Simulation summary

CdAgNaGeO$_4$ in I$\bar{4}$, #82 was studied in HSE06, where its calculated smallest direct gap equals 2.347 eV. Within PET-OMat-S (machine-learned potential), Mo$_5$Ti$_3$ in Im$\bar{3}$m, #229 is found to have a shear modulus (Hill average) of 13.12 GPa, a Young's modulus (Hill average) of 38.46 GPa, an elastic constant C11 of 250.8 GPa, an elastic constant C12 of 154.0 GPa, an elastic constant C44 of 3.13 GPa and a Poisson's ratio (Hill average) of 0.466.